Formula & System & Method & Remark & Result \\
\hline
pristine GaAs(110) & etch step *AsH + HCl(g) → Cl (on 1 Ga) + *AsH-H (HCl splitting its H-Cl bond; once the site has reacted with 1 HCl), cell area 1.35 nm² & r2SCAN+rVV10 & - & As-H distance at the transition state (a bond that the reaction forms) 1.75 Å; scissile Cl–H bond length in the transition structure 1.67 Å; TS imag. freq. (lower limit) 506 cm-1 \\
pristine InAs(110) & etch step *AsH + HF(g) → F (on 1 In) + *AsH-H (HF splitting its H-F bond; once the site has reacted with 1 HF), cell area 1.57 nm² & r2SCAN+rVV10 & the saddle covers only a later part of the step & As-H distance at the transition state (a bond that the reaction forms) 1.62 Å; scissile F–H bond length in the transition structure 1.40 Å \\